First-principles data

r2SCAN+rVV10 run on (110) face of GaAs with no preadsorbed species, etch step (*AsH)(*F)GaF2 → the surface without it + GaF3(g) (GaF3 leaving; once the site has reacted with 3 HF), cell area 1.35 nm² (remark: it's only for a move to another site; the saddle may be that of another motion) finished: gallium–arsenic separation in the transition state for the bond that breaks = 2.79 angstrom, fluorine–gallium separation in the transition state for the bond that breaks = 3.68 angstrom